Simulation summary

BaMg4Ga2Pb (P4/mmm) by vdW-DF3-opt1 -> density of states within about 0.2 eV of the Fermi level 0.357 states/eV per atom
Mg2Sc6N (Fm-3m) by HSE06 -> density of states within about 0.2 eV of the Fermi level 0.544 states/eV per atom, shear modulus (Hill average) 49.69 GPa, Young's modulus (Hill average) 118.8 GPa, elastic constant C11 107.7 GPa, elastic constant C12 43.56 GPa, elastic constant C44 66.67 GPa